DFT results

We ran ωB97X-D3(BJ) on gaseous SnMe3(OH) (name: hydroxotrimethyltin) and found that its max. bond angle C-Sn-O is 108 °.
We ran ωB97X-D3(BJ) on gaseous SnMe3(OPh)⁺ (doublet, cation of: trimethyl(phenoxo)tin) and found that its max. bond angle C-Sn-O is 101 °.